Computed values

optB88-vdW run on RuTiZr₂N₄ (space group No. 11), neutral missing zirconium atom (v_Zr) (site 2 of 2), 32-atom cell, from the pure elements (remark: doubtful: it includes the strain energy of another functional's geometry) finished: ΔE_f = 3.6 eV
PET-OMat-S (machine-learned potential) run on CuPt₃Ca₂As₄ (space group No. 115), neutral missing arsenic atom (v_As) (site 1 of 3), 30-atom cell, from the pure elements finished: ΔE_f = 0.7 eV
SevenNet-l3i5 (machine-learned potential) run on Ga₃Ba₂Si (space group No. 69), neutral missing gallium atom (v_Ga) (site 1 of 2), 24-atom cell, from the pure elements finished: ΔE_f = 1.2 eV
GAM run on RhZrAs (space group No. 216) finished: arithmetic mean of the Voigt and Reuss shear moduli = 52.58 GPa, VRH-averaged elastic modulus E = 138.9 GPa, single-crystal elastic constant C11 = 175.7 GPa, single-crystal elastic constant C12 = 106.2 GPa, single-crystal elastic constant C44 = 69.45 GPa, Poisson's ratio (Voigt–Reuss–Hill average) = 0.321